Computed values

According to LDA, Pca2₁ Hf0.5Zr0.5O2 with 6.25% Lu on cation sites, compensated by vacancies on 1.56% of O sites (cell and ions relaxed to zero stress, single Hf15Zr15Lu2O63 SQS cell) has a mean static permittivity (at fixed strain) of 22.5, a static permittivity along the long axis a (at fixed strain) of 19.8, a static permittivity along b (at fixed strain) of 24.2 and a static permittivity along the polar axis c (at fixed strain) of 23.6.
At the LDA level, Ge-doped monoclinic ZrO2 (P21/c) with 6.25% of cation sites substituted (polar-phase (001) in-plane lattice, ε_∥ = -2%, this phase in its lowest-energy epitaxial orientation, single quasirandom Zr30Ge2O64 supercell) (remark: not checked against measurements) shows a mean static permittivity (at fixed strain) of 18.8, a static permittivity normal to the film (at fixed strain, with its long axis along the film's normal and its twofold axis in the film's plane) of 15.9, a mean optical permittivity of 5.30, a lowest principal static permittivity (at fixed strain) of 15.7, a middle principal static permittivity (at fixed strain) of 19.8 and a highest principal static permittivity (at fixed strain) of 20.9.
At the PBEsol level, Ca-alloyed BaTiO3 perovskite with 1 Ca on the Ba sublattice per 8 formula units (stress-free, space group Cm, pseudocubic axes a ≤ b ≤ c, single domain at 0 K and fixed strain) (remark: the same calculation in r2SCAN+rVV10 missed its lab check; functionals disagree over twofold along one direction; functionals give different space groups; the cell is polar, so this may be a frozen ferroelectric's response) shows a mean static permittivity of 93.7, a static permittivity along a of 119, a static permittivity along b of 119 and a static permittivity along c of 43.1.
According to LDA, Hf0.5Zr0.5O2 in the tetragonal P42/nmc structure with Ba replacing 3.12% of the cations, charge-balanced by vacancies on 1.56% of the O sites (polar-phase (111) in-plane lattice, ε_∥ = -1%, this phase in its lowest-energy epitaxial orientation, single quasirandom Zr16Hf15BaO63 supercell) (remark: the same calculation in r2SCAN+rVV10 missed its lab check; the tetragonal cell is distorted, and is tetragonal only on average) has a mean static permittivity (at fixed strain) of 28.9, a static permittivity normal to the film (at fixed strain, with its fourfold axis at about 55° to the film's normal) of 30.6, a lowest principal static permittivity (at fixed strain) of 25.5, a middle principal static permittivity (at fixed strain) of 29.3 and a highest principal static permittivity (at fixed strain) of 32.0.
At the r2SCAN level, tetragonal (P42/nmc) Hf0.5Zr0.5O2 with Sc on 6.25% of the cation sites and compensating vacancies on 1.56% of the O sites (clamped to the polar phase's (111) plane at -3% biaxial strain, in its own lowest orientation, one quasi-random Hf15Zr15Sc2O63 cell) (remark: the same calculation in r2SCAN+rVV10 missed its lab check; the tetragonal cell is distorted, and is tetragonal only on average) shows a mean static permittivity (at fixed strain) of 21.4, a static permittivity normal to the film (at fixed strain, with its fourfold axis at about 55° to the film's normal) of 17.5, a lowest principal static permittivity (at fixed strain) of 16.4, a middle principal static permittivity (at fixed strain) of 20.3 and a highest principal static permittivity (at fixed strain) of 27.6.
At the r2SCAN level, polar orthorhombic (Pca21) HfO2 with Pr on 12.5% of the cation sites and compensating vacancies on 3.12% of the O sites (stress-free, one quasi-random Hf28Pr4O62 cell) (remark: the polar phase is strongly distorted) shows a mean static permittivity (at fixed strain) of 25.1, a static permittivity along the long axis a (at fixed strain) of 21.0, a static permittivity along b (at fixed strain) of 26.7 and a static permittivity along the polar axis c (at fixed strain) of 27.5.
At the r2SCAN level, Hf0.5Zr0.5O2 (polar orthorhombic, No. 29) doped with Gd and Ta on 3.12% and 3.12% of the cation sites respectively (cell and ions relaxed to zero stress, single Hf15Zr15GdTaO64 SQS cell) shows a mean static permittivity (at fixed strain) of 24.1, a static permittivity along the long axis a (at fixed strain) of 20.9, a static permittivity along b (at fixed strain) of 26.3 and a static permittivity along the polar axis c (at fixed strain) of 25.1.
According to LDA, t-phase (P42/nmc) Hf0.5Zr0.5O2 with Y and Sc dopants on 3.12% and 3.12% of the cation sites and compensating vacancies on 1.56% of the O sublattice (cell and ions relaxed to zero stress, single Hf15Zr15YScO63 SQS cell) (remark: the same calculation in r2SCAN+rVV10 missed its lab check) has a mean static permittivity (at fixed strain) of 41.1, a lowest principal static permittivity (at fixed strain) of 20.8, a middle principal static permittivity (at fixed strain) of 49.3 and a highest principal static permittivity (at fixed strain) of 53.1.
At the r2SCAN level, Pca2₁ HfO2 with 12.5% Y on cation sites, compensated by vacancies on 3.12% of O sites ((111) layer biaxially strained by +2%, one Hf28Y4O62 quasirandom cell, no configurational averaging) (remark: not checked against measurements) shows a mean static permittivity (at fixed strain) of 28.1, a static permittivity normal to the film (at fixed strain) of 26.2, a mean optical permittivity of 4.55, a static permittivity along the long axis a (at fixed strain) of 21.4, a static permittivity along b (at fixed strain) of 27.6 and a static permittivity along the polar axis c (at fixed strain) of 35.4.
At the r²SCAN+rVV10 level, Pca2₁ ZrO2 with 6.25% Mn on cation sites, compensated by vacancies on 3.12% of O sites (cell and ions relaxed to zero stress, single Zr30Mn2O62 SQS cell) shows a mean static permittivity (at fixed strain) of 24.7, a static permittivity along the long axis a (at fixed strain) of 21.0, a static permittivity along b (at fixed strain) of 25.5 and a static permittivity along the polar axis c (at fixed strain) of 27.7.
At the r²SCAN+rVV10 with PBEsol's Born charges and ε∞ level, Zr-alloyed BaTiO3 perovskite with 5 Zr on the Ti sublattice per 8 formula units (one quasi-random cell, stress-free, space group Amm2, pseudocubic axes a ≤ b ≤ c, single domain at 0 K and fixed strain) (remark: this method missed its lab check; functionals give different space groups; the cell is polar, so this may be a frozen ferroelectric's response) shows a mean static permittivity of 72.4, a static permittivity along a of 87.0, a static permittivity along b of 65.1 and a static permittivity along c of 65.1.
According to r²SCAN+rVV10 with PBEsol's Born charges and ε∞, fluorine-doped TiO2 anatase (4 F in place of oxygen and 1 vacant titanium site in 8 formula units) (lowest-energy configuration in the search, zero-stress geometry, symmetry P2, a ≤ b along the parent anatase axes, single-domain crystal at constant strain, 0 K) (remark: this method missed its lab check) has a mean static permittivity of 43.2, a static permittivity along a of 54.6, a static permittivity along b of 54.6 and a static permittivity along c of 20.6.
At the LDA level, ZrO2 in the tetragonal P42/nmc structure with Gd replacing 12.5% of the cations, charge-balanced by vacancies on 3.12% of the O sites (polar-phase (111) in-plane lattice, ε_∥ = 0%, this phase in its lowest-energy epitaxial orientation, single quasirandom Zr28Gd4O62 supercell) (remark: the same calculation in r2SCAN+rVV10 missed its lab check; the tetragonal cell is distorted, and is tetragonal only on average) shows a mean static permittivity (at fixed strain) of 33.0, a static permittivity normal to the film (at fixed strain, with its fourfold axis at about 55° to the film's normal) of 29.9, a lowest principal static permittivity (at fixed strain) of 28.5, a middle principal static permittivity (at fixed strain) of 31.8 and a highest principal static permittivity (at fixed strain) of 38.6.
At the HSE06 level, La,Ce-codoped polar orthorhombic (Pca2_1) ZrO2 with La on 12.5% and Ce on 6.25% of the cation sites and compensating vacancies on 3.12% of the O sites (cell and ions relaxed to zero stress, single Zr26La4Ce2O62 SQS cell) (remark: the polar phase is strongly distorted) shows a mean static permittivity (at fixed strain) of 29.9, a static permittivity along the long axis a (at fixed strain) of 25.0, a static permittivity along b (at fixed strain) of 29.8 and a static permittivity along the polar axis c (at fixed strain) of 35.1.
According to r2SCAN, monoclinic HfO2, space group P21/c, with Y on 12.5% and Ta on 12.5% of cation sites (cell and ions relaxed to zero stress, single Hf24Y4Ta4O64 SQS cell) has a mean static permittivity (at fixed strain) of 18.8, a lowest principal static permittivity (at fixed strain) of 15.3, a middle principal static permittivity (at fixed strain) of 19.5 and a highest principal static permittivity (at fixed strain) of 21.6.
At the PBEsol level, monoclinic ZrO2, space group P21/c, doped with samarium (6.25% of cation sites) and containing 1.56% compensating oxygen vacancies (cell and ions relaxed to zero stress, single Zr30Sm2O63 SQS cell) shows a mean static permittivity (at fixed strain) of 20.4, a lowest principal static permittivity (at fixed strain) of 17.3, a middle principal static permittivity (at fixed strain) of 21.0 and a highest principal static permittivity (at fixed strain) of 23.0.
According to LDA, Ce-doped monoclinic Hf0.5Zr0.5O2 (P21/c) with 6.25% of cation sites substituted (polar-phase (111) in-plane lattice, ε_∥ = +3%, this phase in its lowest-energy epitaxial orientation, single quasirandom Hf15Zr15Ce2O64 supercell) (remark: not checked against measurements) has a mean static permittivity (at fixed strain) of 20.9, a static permittivity normal to the film (at fixed strain, with its long axis at about 55° to the film's normal, its twofold axis at about 55° to the film's normal and the normal within its obtuse angle) of 21.0, a mean optical permittivity of 5.44, a lowest principal static permittivity (at fixed strain) of 17.4, a middle principal static permittivity (at fixed strain) of 21.8 and a highest principal static permittivity (at fixed strain) of 23.4.
At the PBEsol level, (La, Nb)-codoped t-HfO2 (P42/nmc) with dopants on 6.25% and 6.25% of cation sites, respectively (polar-phase (001) in-plane lattice, ε_∥ = -2%, this phase in its lowest-energy epitaxial orientation, single quasirandom Hf28La2Nb2O64 supercell) (remark: the same calculation in r2SCAN+rVV10 missed its lab check; the tetragonal cell is distorted, and is tetragonal only on average) shows a mean static permittivity (at fixed strain) of 31.4, a static permittivity normal to the film (at fixed strain, with its fourfold axis along the film's normal) of 20.2, a lowest principal static permittivity (at fixed strain) of 20.0, a middle principal static permittivity (at fixed strain) of 34.1 and a highest principal static permittivity (at fixed strain) of 40.1.
At the PBEsol level, polar orthorhombic (Pca21) ZrO2 with Ti on 6.25% of the cation sites ((111) film at -2% biaxial strain, one quasi-random Zr30Ti2O64 cell) (remark: not checked against measurements) shows a mean static permittivity (at fixed strain) of 26.6, a static permittivity normal to the film (at fixed strain) of 28.2, a mean optical permittivity of 5.66, a static permittivity along the long axis a (at fixed strain) of 23.0, a static permittivity along b (at fixed strain) of 28.7 and a static permittivity along the polar axis c (at fixed strain) of 28.1.
At the PBEsol level, a perovskite superlattice with SrTiO3 and SrZrO3 layered parallel to the (110) plane (1 and 1 cation planes in turn, stress-free, space group P21, pseudocubic axes a ≤ b, single domain at 0 K and fixed strain) (remark: the same calculation in r2SCAN+rVV10 missed its lab check; the cell is polar, so this may be a frozen ferroelectric's response; omits the quantum motion that keeps real SrTiO3 non-polar) shows a mean static permittivity of 46.7, a static permittivity normal to the layers of 64.3, a static permittivity along a of 58.0, a static permittivity along b of 54.7 and a static permittivity along c of 27.4.
At the PBEsol level, polar o-ZrO2 co-doped with cation-site Al (12.5%) and anion-site F (6.25%) (cell and ions relaxed to zero stress, single Zr28Al4O60F4 SQS cell) (remark: the polar phase is strongly distorted; a more distorted form of the stress-free polar phase is lower; linear only in small fields) shows a mean static permittivity (at fixed strain) of 32.0, a static permittivity along the long axis a (at fixed strain) of 20.2, a static permittivity along b (at fixed strain) of 31.7 and a static permittivity along the polar axis c (at fixed strain) of 44.0.
At the PBEsol level, the tetragonal (P42/nmc) phase of HfO2 with cation-site Sc on 12.5% of cation sites and anion-site F on 6.25% of anion sites (cell and ions relaxed to zero stress, single Hf28Sc4O60F4 SQS cell) (remark: the same calculation in r2SCAN+rVV10 missed its lab check; the tetragonal cell is distorted, and is tetragonal only on average) shows a mean static permittivity (at fixed strain) of 26.9, a lowest principal static permittivity (at fixed strain) of 20.1, a middle principal static permittivity (at fixed strain) of 28.6 and a highest principal static permittivity (at fixed strain) of 32.0.
According to PBEsol, ZrO2 in the tetragonal P42/nmc structure with Sc replacing 6.25% of the cations, charge-balanced by vacancies on 1.56% of the O sites (polar-phase (001) in-plane lattice, ε_∥ = -3%, this phase in its lowest-energy epitaxial orientation, single quasirandom Zr30Sc2O63 supercell) (remark: the same calculation in r2SCAN+rVV10 missed its lab check) has a mean static permittivity (at fixed strain) of 38.4, a static permittivity normal to the film (at fixed strain, with its fourfold axis along the film's normal) of 20.4, a lowest principal static permittivity (at fixed strain) of 20.4, a middle principal static permittivity (at fixed strain) of 42.9 and a highest principal static permittivity (at fixed strain) of 51.8.
According to r²SCAN+rVV10, monoclinic Hf0.5Zr0.5O2, space group P21/c, doped with strontium (9.38% of cation sites) and containing 4.69% compensating oxygen vacancies (cell and ions relaxed to zero stress, single Zr15Hf14Sr3O61 SQS cell) has a mean static permittivity (at fixed strain) of 19.8, a lowest principal static permittivity (at fixed strain) of 17.0, a middle principal static permittivity (at fixed strain) of 20.6 and a highest principal static permittivity (at fixed strain) of 21.9.
At the PBEsol level, Si-doped rutile TiO2 (1 Si replacing Ti in 8 formula units) ((110) film clamped to the lattice of RuO2, space group P1, the ideal rutile cell's axes a ≤ b, single domain at 0 K and fixed strain) (remark: the same calculation in r2SCAN+rVV10 missed its lab check; a very soft mode makes the permittivity uncertain normal to the film; for one orientation of the dopants; the cell is polar, so this may be a frozen ferroelectric's response; undoped rutile TiO2 comes out much too soft) shows a mean static permittivity of 171, a static permittivity normal to the film of 96.2, a static permittivity along a of 111, a static permittivity along b of 151 and a static permittivity along c of 252.
According to r²SCAN+rVV10, Pca2₁ Hf0.5Zr0.5O2 with 12.5% Gd on cation sites, compensated by vacancies on 3.12% of O sites (cell and ions relaxed to zero stress, single Hf14Zr14Gd4O62 SQS cell) has a mean static permittivity (at fixed strain) of 24.2, a static permittivity along the long axis a (at fixed strain) of 20.7, a static permittivity along b (at fixed strain) of 24.3 and a static permittivity along the polar axis c (at fixed strain) of 27.7.
According to r²SCAN+rVV10, monoclinic (P21/c) Hf0.5Zr0.5O2 with In on 18.8% of the cation sites and compensating vacancies on 4.69% of the O sites (stress-free, one quasi-random Hf13Zr13In6O61 cell) has a mean static permittivity (at fixed strain) of 17.1, a lowest principal static permittivity (at fixed strain) of 14.6, a middle principal static permittivity (at fixed strain) of 17.7 and a highest principal static permittivity (at fixed strain) of 18.9.
At the LDA level, monoclinic (P21/c) ZrO2 with In on 6.25% of the cation sites and compensating vacancies on 1.56% of the O sites (clamped to the polar phase's (001) plane at -2% biaxial strain, in its own lowest orientation, one quasi-random Zr30In2O63 cell) (remark: not checked against measurements) shows a mean static permittivity (at fixed strain) of 18.3, a static permittivity normal to the film (at fixed strain, with its long axis along the film's normal and its twofold axis in the film's plane) of 15.6, a mean optical permittivity of 5.27, a lowest principal static permittivity (at fixed strain) of 15.5, a middle principal static permittivity (at fixed strain) of 19.1 and a highest principal static permittivity (at fixed strain) of 20.3.
At the PBEsol level, monoclinic HfO2, space group P21/c, doped with neodymium (18.8% of cation sites) and containing 4.69% compensating oxygen vacancies (cell and ions relaxed to zero stress, single Hf26Nd6O61 SQS cell) shows a mean static permittivity (at fixed strain) of 19.2, a lowest principal static permittivity (at fixed strain) of 16.9, a middle principal static permittivity (at fixed strain) of 19.3 and a highest principal static permittivity (at fixed strain) of 21.4.
According to r²SCAN+rVV10 with PBEsol's Born charges and ε∞, an anatase TiO2 supercell of 8 formula units with 1 Mg substituting for Ti and 2 F for O (energetically preferred among the configurations studied, no residual stress, space group No. 8 (Cm), a ≤ b (ideal anatase host axes), monodomain at 0 K with strain held fixed) (remark: this method missed its lab check) has a mean static permittivity of 38.8, a static permittivity along a of 54.0, a static permittivity along b of 41.7 and a static permittivity along c of 20.7.
At the r2SCAN level, monoclinic ZrO2, space group P21/c, doped with samarium (18.8% of cation sites) and containing 4.69% compensating oxygen vacancies (cell and ions relaxed to zero stress, single Zr26Sm6O61 SQS cell) shows a mean static permittivity (at fixed strain) of 20.0, a lowest principal static permittivity (at fixed strain) of 17.5, a middle principal static permittivity (at fixed strain) of 20.7 and a highest principal static permittivity (at fixed strain) of 21.8.
At the r²SCAN+rVV10 level, monoclinic (P21/c) ZrO2 with Mg on 6.25% of the cation sites and compensating vacancies on 3.12% of the O sites (stress-free, one quasi-random Zr30Mg2O62 cell) shows a mean static permittivity (at fixed strain) of 18.7, a lowest principal static permittivity (at fixed strain) of 16.2, a middle principal static permittivity (at fixed strain) of 19.6 and a highest principal static permittivity (at fixed strain) of 20.5.